Calculated properties

With r2SCAN, we obtain for the cobalt rhodium iridium sulfide CoRh2IrS6 (space group R-3) a density of 6.40 g/cm³, an energy above competing phases of 85 meV/atom, a cohesive energy of 4.54 eV/atom and a states at Fermi level of 0.38 per eV per atom.
With r2SCAN, we obtain for AgFeSe2 (space group Pna21) a density of 5.54 g/cm³ and a cohesive energy of 3.46 eV/atom.
With r2SCAN+rVV10, we obtain for LaIr2Si2 (space group I4/mmm) a density of 11.00 g/cm³, an energy above competing phases of -87 meV/atom, a cohesive energy of 6.93 eV/atom and a states at Fermi level of 0.32 per eV per atom.
Calculations on Bi2PtSe2S3 (space group P-3m1) with r2SCAN+D4 yield a density of 7.38 g/cm³ and an energy above competing phases of 53 meV/atom.
Calculations on GePoO4 (space group I41/a) with r2SCAN yield a density of 8.10 g/cm³ and a cohesive energy of 4.35 eV/atom.
With r2SCAN, we obtain for Bi2GeWO8 (space group I-4) a density of 8.58 g/cm³ and a cohesive energy of 5.05 eV/atom.
With r2SCAN, we obtain for the rubidium strontium bismuth oxide RbSr3BiO6 (space group R-3c) a density of 5.99 g/cm³, an energy above competing phases of 56 meV/atom and a cohesive energy of 4.53 eV/atom.
Calculations on Sb2O3 (space group C2/c) (without spin polarization) with r2SCAN+rVV10 yield a density of 6.03 g/cm³ and a cohesive energy of 4.26 eV/atom. Measurements on Sb2O3 (phase not stated) find a cohesive energy of 4.14 eV per atom (heats of formation). Measurements on Sb2O3 (valentinite, Pccn) find a density of 5.67 g/cm³ (listed as specific gravity).
Calculations on the cesium nickel arsenide CsNi2As2 (space group I4/mmm) with r2SCAN+rVV10 yield a density of 5.96 g/cm³, an energy above competing phases of 18 meV/atom, a cohesive energy of 3.80 eV/atom and a states at Fermi level of 0.48 per eV per atom.
Calculations on Cs3PO4 (space group Pnma) with r2SCAN yield a density of 4.63 g/cm³, an energy above competing phases of -178 meV/atom and a cohesive energy of 4.45 eV/atom.
With r2SCAN+D4, we obtain for Pt3P2S8 (space group P-3m1) a density of 4.81 g/cm³ and an energy above competing phases of 45 meV/atom.
With r2SCAN, we obtain for intermetallic LuPd2Cd (space group P4/mmm) a density of 11.33 g/cm³, a cohesive energy of 4.11 eV/atom and a states at Fermi level of 0.57 per eV per atom.